Crystal & Symmetry & Method & Theoretical VBM–CBM gap [eV] \\
\hline
TiMo2O7F2 & C2/c & HSE06+D3 & 3.05 \\
Li$_{48}$MoO$_{22}$N & Pm, monoclinic & HSE06 & 2.67 \\
Mg3Zn2O5 & I4/mmm & HSE06 & 4.00 \\
K$_2$Ni$_2$O$_3$ & I2$_1$3, cubic & r2SCAN+U & 1.55 \\